Ga dangling bond with three N back-bonds plus an added F atom near the interface between SiO2 and GaN(1-100), at a depth of 0.6 Å in the GaN from interface 1 by HISS (remark: one site in one model; the site was built around H, so may be tight; a lower structure may be missing; not checked against measurements) → ΔE(passivation) with F2 molecules as the source or sink of atoms, for εF at midgap in GaN (negative values exothermic) -3.34 eV, passivation energy ΔE_pass with HF as precursor and 1/2 H2 as by-product (negative = exothermic), EF at midgap of GaN -0.30 eV
V_O + 2 F near the m-HfO2(001)/a-SiO2 interface, within monoclinic HfO2, 1.5 Å away from interface no. 1 by r2SCAN (remark: one site in one model; a lower state of another sort isn't counted; not checked against measurements) → passivation reaction energy (negative if exothermic) exchanging atoms with F2 molecules (Fermi level at mid-gap of monoclinic HfO2) -9.87 eV, passivation reaction energy (negative if exothermic) from 2 HF, releasing H2 (Fermi level at mid-gap of monoclinic HfO2) -4.24 eV
V_O–F complex near the Si(001)/Si4O5N2 interface, Si side of interface 2, d = 0.6 Å by HSE06 (remark: one site in one model; a nearby site is lower; a lower state of another sort isn't counted; not checked against measurements) → energy of the passivation reaction with respect to free F2 molecules, for a Fermi level at the center of the Si bandgap (negative values exothermic) -3.37 eV, ΔE_pass (from HF, 1/2 H2 released, EF at Si midgap, negative if exothermic) -0.47 eV
nitrogen dangling bond with two Al neighbours and one Ga neighbour plus an added F atom, near the interface of Si3N4 grown on the polar faces of Al0.25Ga0.75N, d = 1.0 Å into Al0.25Ga0.75N, interface 2: N-polar Al0.25Ga0.75N(000-1)/Si3N4 by HSE06 (remark: one site in one model; the site was built around H, so may be tight; a lower structure may be missing; the passivant doesn't stay bonded at the defect; the defect moves or rebonds away from this site; its depth differs with its charge; not checked against measurements) → ΔE(passivation) with F2 molecules as the source or sink of atoms, for εF at midgap in Al0.25Ga0.75N (negative values exothermic) -1.96 eV, passivation energy ΔE_pass with HF as precursor and 1/2 H2 as by-product (negative = exothermic), EF at midgap of Al0.25Ga0.75N 0.95 eV
•In≡P2O dangling bond with an added F, near the Al2O3/InP(001) interface with In termination, site in InP, distance to interface 2 = 0.3 Å, lower (001) face terminated by cations, next to Al2O3 by HISS (remark: one site in one model; the defect moves or rebonds away from this site; the site was built around H, so may be tight; a lower structure may be missing; the passivant also bonds to other atoms; not checked against measurements) → ΔE(passivation) with F2 molecules as the source or sink of atoms, for εF at midgap in InP (negative values exothermic) -4.00 eV, passivation energy ΔE_pass with HF as precursor and 1/2 H2 as by-product (negative = exothermic), EF at midgap of InP -0.96 eV
W_Ga-F complex near the a-HfO2/a-InGaZnO4 interface, z = 1.4 Å into amorphous InGaZnO4, with z = 0 at interface 1 by r2SCAN (remark: one site in one model; includes a wider rearrangement of the stack; not checked against measurements) → reaction energy of passivation with F2 as the atomic reservoir, EF at midgap of amorphous InGaZnO4 (negative if exothermic) -1.73 eV, reaction energy of passivation by HF with release of 1/2 H2, Fermi level at midgap of amorphous InGaZnO4 (negative = exothermic) 1.09 eV
O vacancy with added F near the interface of Al2O3 on cation-terminated In0.5Ga0.5As(001), 0.1 Å into In0.5Ga0.5As from interface 1 (cation-terminated top (001) face of In0.5Ga0.5As, in contact with Al2O3) by HISS (remark: one site in one model; includes a wider rearrangement of the stack; not checked against measurements) → ΔE(passivation) with F2 molecules as the source or sink of atoms, for εF at midgap in In0.5Ga0.5As (negative values exothermic) -4.14 eV, passivation energy ΔE_pass with HF as precursor and 1/2 H2 as by-product (negative = exothermic), EF at midgap of In0.5Ga0.5As -1.10 eV